| Formula | Space group | Functional | Result |
|---|---|---|---|
| CuO<sub>10</sub>P<sub>2</sub>Ti<sub>2</sub> | P2<sub>1</sub>/c | r²SCAN+U | ⟨μ<sub>spin</sub>(Cu)⟩ including induced moments 1 Bohr magnetons |
| CoGa<sub>3</sub>Mg<sub>2</sub> | Cmcm | r²SCAN | intraband plasma frequency 3.02 eV; r.m.s. Fermi speed 3.85 ×10⁵ m/s; bulk resistivity × electron mean free path 22.8 ×10⁻¹⁶ Ω m²; lowest free-carrier plasma energy 2.54 eV; highest plasma frequency ω<sub>p</sub> in any direction 3.51 eV; ρ<sub>0λ</sub> along the best axis 17.5 ×10⁻¹⁶ Ω m² |
| Bi<sub>2</sub>K<sub>3</sub>LaO<sub>6</sub> | P-3m1 | r²SCAN | average QTAIM atomic volume of K 20.3 Å³; average QTAIM atomic volume of La 18.5 Å³; average QTAIM atomic volume of Bi 29.2 Å³; average QTAIM atomic volume of O 18.3 Å³ |
| Li<sub>3</sub>O<sub>6</sub>Ru<sub>2</sub> | C2/m | r²SCAN | magnetization M 0.00 Bohr magnetons per atom |